| compound | method | remark | result |
|---|---|---|---|
| one Si atom on free-standing graphene with a 21.8° tilt boundary of pentagons and heptagons | r²SCAN+rVV10 | bonds of the sheet break open; a lower site may be missing; the atom probably desorbs more easily than it passes | zero-point energy correction to the permeation barrier from the adsorption site 0.03 eV |
| one S atom on free-standing monolayer 1H-WS2 with two S vacancies, one in each face and as close as they can be | r²SCAN+rVV10 | bonds of the sheet break open; only between two bound sites, not for getting free; assumes that the spin changes freely; leaving the opening costs more; changing places with one of the sheet's atoms may be far easier | zero-point energy correction to the permeation barrier from the adsorption site 0.00 eV |
| system of one H atom and an unsupported 1H-WSe2 monolayer with one vacant Se site in its upper face | r²SCAN+rVV10 | the highest hop lies on one face, not in the crossing | zero-point correction to the barrier to pass through the sheet from where it lands (from above) -0.01 eV |
| one Se atom on free-standing 1H-MoS2 monolayer doped with one O on an upper-face S site | r²SCAN+rVV10 | bonds of the sheet break open; new bonds form within the sheet; the atom probably desorbs more easily than it passes | zero-point correction to the barrier to pass through the sheet from where it lands (from above) 0.00 eV |